Computed values

At the LAK on r2SCAN geometries level, an O atom (bonded to 2 Ga and 1 Zn; 2.71 Å from the defect) at interstitial H (charge -1; as H on metal; nearest metals Ga at 1.6 Å, In at 2.1 Å, Zn at 2.6 Å, Zn at 3.2 Å and Zn at 3.3 Å) in non-crystalline InGaZnO<sub>4</sub> formed by cooling at 3 kelvin per picosecond (remark: such values missed their lab check; a learned potential made the glass; usually not the lowest form at this charge; includes a lasting rearrangement of the glass) shows a ¹⁷O quadrupolar coupling constant C_Q of 4.71 MHz.